Computed values

PBE gives tetragonal Ba2LaCuTe4 (I-42d, tetragonal) a V/N of 33.4 Å³ per atom.
r2SCAN+U predicts that tetragonal K2FeAuF6 (I4/mmm, tetragonal) has a net spin moment of 0.00 Bohr magnetons per atom.
r2SCAN predicts that orthorhombic NaGeON (Pca2_1, orthorhombic) has a net spin moment of 0.00 Bohr magnetons per atom.
r2SCAN+rVV10 predicts that cubic Rb2LiScF6 (Fm-3m, cubic) has a volumetric mass density of 3.99 g/cm3, a signed distance to the hull of all other phases (positive above) of -15 meV per atom and a cohesion energy of 4.93 eV/atom.
r2SCAN gives rhombohedral Nb3Sn2 (R-3m, rhombohedral) a V/N of 21.4 Å³ per atom.
HSE06 predicts that triclinic LiZnBO3 (P1, triclinic) has a V/N of 9.9 Å³ per atom.
r2SCAN predicts that trigonal Ca3CdPb2 (P-3m1, trigonal) has a ΔHf of -0.60 eV/atom.
r2SCAN gives rhombohedral Pd3Bi2S2 (R-3m, rhombohedral) a calculated electronic band gap of 0.00 eV.
r2SCAN gives monoclinic Rh2IrO6 (P2_1/c, monoclinic) a V/N of 10.5 Å³ per atom.
r2SCAN gives LiMn6Sb6 (P-62m) a V/N of 20.9 Å³ per atom.
r2SCAN gives RbFeVS4 (I-4) a max. atomic moment of 3.22 Bohr magnetons, a volume magnetization μ0M of 0.00 T and a lowest energy among non-FM spin configurations, referenced to FM of -9 meV per magnetic atom.
r2SCAN gives rhombohedral V2Ni3Si (R-3m, rhombohedral) a G of 128 GPa and a Young's modulus E of 317 GPa.
r2SCAN predicts that monoclinic Sr2As2O3Se2 (C2, monoclinic) has a V/N of 21.0 Å³ per atom.
PBE gives cryolite-type Na3ScCl6 a volumetric mass density of 2.20 g/cm3, a signed distance to the hull of all other phases (positive above) of 14 meV per atom and a cohesion energy of 3.57 eV/atom.
r2SCAN predicts that orthorhombic NbRhAs (Pnma, orthorhombic) has a volumetric mass density of 9.73 g/cm3, a signed distance to the hull of all other phases (positive above) of 19 meV per atom, a cohesion energy of 5.58 eV/atom and a DOS at EF of 0.61 per eV per atom.
DD-r2SCANH with spin-orbit coupling predicts that tetragonal Rb2Pb2O3 (P4_2/nnm, tetragonal) has a calculated electronic band gap of 2.80 eV.